First-principles data

compound  symmetry  case  theory  result
LaNiBi  F-43m  temperature: 300  Boltzmann equation in r2SCAN  mean lattice thermal conductivity in r2SCAN at 300 K 3.4 W/(m K); lattice thermal conductivity in its worst direction at 300 K by the Boltzmann equation in r2SCAN 3.40 W/(m K); ratio of the best direction's lattice thermal conductivity to the worst's at 300 K by the Boltzmann equation in r2SCAN 1.00; mean width of the phonons, as a share of their frequency, at 300 K by the Boltzmann equation in r2SCAN 2.00 %; share of the lattice thermal conductivity that is tunnelling between modes at 300 K by the Boltzmann equation in r2SCAN 3.01 %
lithium chromium titanium nitride Li2CrTi9N12  Cmmm, #65  -  r2SCAN  density 4.96 g/cm³; energy above competing phases 20 meV/atom; cohesive energy 6.14 eV/atom; states at Fermi level 0.24 per eV per atom